First-principles data

r2SCAN predicts that La6AlInC2 (space group Fm-3m) has a mass density of 5.776 g/cm3, a mean NN distance of 2.835 Å, an a of 10.47 Å, a mean interatomic distance between aluminum and its 12 nearest neighbouring atoms of 3.703 Å and a mean interatomic distance between indium and its 12 nearest neighbouring atoms of 3.703 Å.